Task: estimate the DFT (r2SCAN) result for Al₂Pd₆Ca₃ (#229).
Answer: ΔEf -0.81 eV per atom

Task: estimate the DFT (r2SCAN) result for Al₃GaPd₄ (#166).
Answer: ΔEf -0.81 eV per atom

Q: What does DFT (r2SCAN) give for Cd₃OsSc₄ (#123)?
A: The ΔEf is -0.40 eV per atom.

Q: What does DFT (r2SCAN) give for GaHf₂Si (#11)?
A: The ΔEf is -0.76 eV per atom.